Calculated properties

crystal; space group; system; functional; remark; result
gas-phase dissociative ionization e⁻ + MoOCl(OiPr) → MoCl(OiPr)⁺ + O + 2 e⁻; -; -; CCSD(T)//ωB97X-D3(BJ); "not checked against measurements; some of this molecule's thresholds have a large triples correction"; thermochemical threshold energy at 0 K 14.01 eV
adsorbate-free Ru(0001); -; "Cl atom (in Cl3Si; bonded to Si) of the adsorbed product of the step SiCl4 → SiCl3* + Cl*, adsorption density 0.99 nm⁻²"; r2SCAN+rVV10; the product may have lower forms; "bond length Cl-Si 2.06 Å; height above the adsorbate-free surface's top heavy atom 3.9 Å"
HfZrO4 (hafnium zirconate); Pc, monoclinic; Ga_Hf-W_Hf complex, polar orthorhombic phase, Hf and Zr in alternate (001) planes, charge -1, spin 1, about C1 symmetry, nucleus: W with 7 O at 1.99 to 2.30 Å, part of the defect and with the most spin; PBEsol on HSE06 geometries; -; net spin on the atom (in its Voronoi cell) 1.358 electrons
Ni2Si (dinickel silicide); Pnma, orthorhombic; dissolved Sn, chemical-potential range limited by precipitation of the pure elements or by vacancies forming spontaneously, without other compounds as competing phases; optB86b-vdW on r2SCAN geometries; "not checked against measurements; this route is in doubt"; "equilibrium activation energy of diffusion as an interstitial, from its most stable site (Ni-rich) 6.68 eV; equilibrium activation energy of diffusion as an interstitial, from its most stable site (Si-rich) 5.07 eV"